DFT results

AlN(10-10) surface with every topmost Al capped by one OH and every topmost N by one H, Hf atom (in Cl3Hf; bonded to 3 Cl, and to 2 O of the surface) of the adsorbed product of the step O-H* + HfCl4 → O-HfCl3* + HCl, adsorbed at an areal density of 1.08/nm²
functional: PBEsol ΔSCF on r²SCAN+rVV10 geometries
remark: not checked against measurements; the surface is metastable, as it has a lower form; the product may have lower forms; less sure for a transition metal in a compound
core-level Hf 4f7/2 binding-energy shift (relative to Hf bonded to 4 Cl in gaseous HfCl4): -2.61 eV